LiCu3S2 (Ibam, no. 72) was studied in r²SCAN shifted to the HSE06 gap, where its theoretical onset above band gap equals 0.23 eV, its onset of direct absorption at 10 per μm equals 3.31 eV, its direct absorption at 589 nm equals 0.00 per μm and its efficiency of an ideal solar cell 0.5 μm thick by direct absorption equals 14.1 %. KTlIn2I4 (P2/m, no. 10) was studied in r²SCAN+rVV10 shifted to the HSE06 gap, where its theoretical onset above band gap equals 0.17 eV, its onset of direct absorption at 10 per μm equals 3.15 eV, its direct absorption at 589 nm equals 0.00 per μm and its efficiency of an ideal solar cell 0.5 μm thick by direct absorption equals 13.9 %. Within r²SCAN shifted to the HSE06 gap, Ba2NbO3N (Cmcm) is found to have a theoretical onset above band gap of 0.00 eV, an onset of direct absorption at 10 per μm of 3.52 eV, a direct absorption at 589 nm of 3.6 per μm and an efficiency of an ideal solar cell 0.5 μm thick by direct absorption of 31.5 %. LaCuW2O8 (P-1, no. 2) was studied in r²SCAN shifted to the HSE06 gap, where its theoretical onset above band gap equals 0.10 eV, its onset of direct absorption at 10 per μm equals 2.86 eV, its direct absorption at 589 nm equals 0.00 per μm and its efficiency of an ideal solar cell 0.5 μm thick by direct absorption equals 7.0 %. Within r²SCAN+rVV10 shifted to the HSE06 gap, Rb2ZrAs2S6 (P-3, no. 147) is found to have a theoretical onset above band gap of 0.05 eV, an onset of direct absorption at 10 per μm of 2.59 eV, a direct absorption at 589 nm of 0.00 per μm and an efficiency of an ideal solar cell 0.5 μm thick by direct absorption of 11.5 %. Within r²SCAN shifted to the HSE06 gap, Y2GeTaN5 (Cmc21, no. 36) is found to have a theoretical onset above band gap of 0.57 eV, an onset of direct absorption at 10 per μm of 2.73 eV, a direct absorption at 589 nm of 4.7 per μm and an efficiency of an ideal solar cell 0.5 μm thick by direct absorption of 19.1 %. Within r²SCAN shifted to the HSE06 gap + spin-orbit coupling, Ag3Bi3ZrS8 (R-3m, no. 166) is found to have a theoretical onset above band gap of 0.69 eV, an onset of direct absorption at 10 per μm of 1.83 eV, a direct absorption at 589 nm of 38 per μm and an efficiency of an ideal solar cell 0.5 μm thick by direct absorption of 14.9 %. Within r²SCAN shifted to the HSE06 gap, ordered Li3As0.5P0.5 (P-6m2, no. 187) is found to have a theoretical onset above band gap of 1.57 eV, an onset of direct absorption at 10 per μm of 2.93 eV, a direct absorption at 589 nm of 0.00 per μm and an efficiency of an ideal solar cell 0.5 μm thick by direct absorption of 2.6 %.